DFT results

We ran PBEsol on K2CP2 [C2/m] and found that its lowest optical-branch frequency at the BZ center (negative for an imaginary mode) is 19.48 1/cm. We ran PBEsol on 2H-silver gallate [P63/mmc] and found that its lowest optical-branch frequency at the BZ center (negative for an imaginary mode) is 39.63 1/cm. We ran PBEsol on UNi5 [F-43m] (+4.5% biaxial strain in the (111) plane) and found that its lowest optical-branch frequency at the BZ center (negative for an imaginary mode) is 65.10 1/cm. We ran SevenNet-0 (machine-learned potential) on Hf15Co [Cmmm] and found that its lowest optical-branch frequency at the BZ center (negative for an imaginary mode) is -69.65 1/cm. We ran PET-OMAD-S (machine-learned potential) on LaCu2Si [Cmcm] and found that its lowest optical-branch frequency at the BZ center (negative for an imaginary mode) is 70.19 1/cm. When CsNaCd2P2 [P4mm] is calculated with PBEsol, the lowest optical-branch frequency at the BZ center (negative for an imaginary mode) is 57.57 1/cm. When Nb3MoC4 [R-3m] is calculated with PBEsol, the lowest optical-branch frequency at the BZ center (negative for an imaginary mode) is 92.64 1/cm. We ran PET-OMat-S (machine-learned potential) on Zr4SiN5 [R-3m] and found that its lowest optical-branch frequency at the BZ center (negative for an imaginary mode) is 95.49 1/cm. When Cu2CdSiS3Se [Cm] is calculated with MACE-MPA-0 (machine-learned potential), the lowest optical-branch frequency at the BZ center (negative for an imaginary mode) is 53.10 1/cm. When U3Ru2NiAl3 [P-62m] is calculated with PBEsol, the lowest optical-branch frequency at the BZ center (negative for an imaginary mode) is 59.92 1/cm. When Rb2PdS2 [Cmc21] is calculated with PBEsol, the lowest optical-branch frequency at the BZ center (negative for an imaginary mode) is 18.14 1/cm. We ran PBEsol on Ti5Cu3 [P4/mmm] and found that its lowest optical-branch frequency at the BZ center (negative for an imaginary mode) is 84.99 1/cm. When Y2Ga3 [Cmcm] is calculated with PBEsol, the lowest optical-branch frequency at the BZ center (negative for an imaginary mode) is 52.79 1/cm. We ran PET-OMat-S (machine-learned potential) on Ti4IrNi3 [R-3m] and found that its lowest optical-branch frequency at the BZ center (negative for an imaginary mode) is -65.92 1/cm. When Li9NO3 [Pm-3m] is calculated with MACE-MPA-0+D3(BJ) (machine-learned potential), the lowest optical-branch frequency at the BZ center (negative for an imaginary mode) is -159.9 1/cm. When ScAgCu4 [F-43m] is calculated with PBEsol, the lowest optical-branch frequency at the BZ center (negative for an imaginary mode) is 107.2 1/cm. When Ti4Mo3 [R-3m] is calculated with PBEsol, the lowest optical-branch frequency at the BZ center (negative for an imaginary mode) is 88.03 1/cm. We ran PET-OMat-S (machine-learned potential) on HfInSe2 [R-3m] and found that its lowest optical-branch frequency at the BZ center (negative for an imaginary mode) is 19.64 1/cm. We ran PBEsol on CoPt2Pd [P4/mmm] and found that its lowest optical-branch frequency at the BZ center (negative for an imaginary mode) is 86.90 1/cm. When La3Pd2 [I4/mmm] is calculated with HSE06 (remark: doubtful: it relaxed to a cell whose proportions differ from the given one's by over 8%), the lowest optical-branch frequency at the BZ center (negative for an imaginary mode) is 36.61 1/cm. When SrMg2Zn2 [I4/mmm] is calculated with r2SCAN, the lowest optical-branch frequency at the BZ center (negative for an imaginary mode) is 100.5 1/cm. When YCu2As2 [P-3m1] is calculated with MACE-MPA-0 (machine-learned potential), the lowest optical-branch frequency at the BZ center (negative for an imaginary mode) is 68.47 1/cm. We ran PBEsol on Ti6InBi [Pm-3] and found that its lowest optical-branch frequency at the BZ center (negative for an imaginary mode) is 78.12 1/cm. When CH3N3O2Se [P-1] (at 4 GPa) is calculated with r²SCAN+D3(BJ), the lowest optical-branch frequency at the BZ center (negative for an imaginary mode) is 55.33 1/cm. We ran PBEsol on Fe3As [Pm-3m] and found that its lowest optical-branch frequency at the BZ center (negative for an imaginary mode) is 134.7 1/cm. When La5Si2O12 [C2/m] is calculated with SevenNet-0 (machine-learned potential), the lowest optical-branch frequency at the BZ center (negative for an imaginary mode) is -135.8 1/cm. When Ba2CoAgN [P4/mmm] is calculated with PET-OMat-S (machine-learned potential), the lowest optical-branch frequency at the BZ center (negative for an imaginary mode) is 47.96 1/cm. We ran PBEsol on Co2TiSi2 [I4/mmm] and found that its lowest optical-branch frequency at the BZ center (negative for an imaginary mode) is 175.6 1/cm. We ran MACE-MPA-0 (machine-learned potential) on PuCo2 [Fd-3m] and found that its lowest optical-branch frequency at the BZ center (negative for an imaginary mode) is 88.60 1/cm. When Pb2ZnWO6 [Fm-3m] is calculated with PET-OMat-S (machine-learned potential), the lowest optical-branch frequency at the BZ center (negative for an imaginary mode) is -144.7 1/cm. We ran PET-OMat-S (machine-learned potential) on MnPd2Ni [P4/mmm] (remark: not the ground state) and found that its lowest optical-branch frequency at the BZ center (negative for an imaginary mode) is 99.57 1/cm. We ran PET-MAD-S 1.6+D3(BJ) (machine-learned potential) on C10H8I2N2Pt [C2/c] (at 6 GPa) and found that its lowest optical-branch frequency at the BZ center (negative for an imaginary mode) is 46.36 1/cm.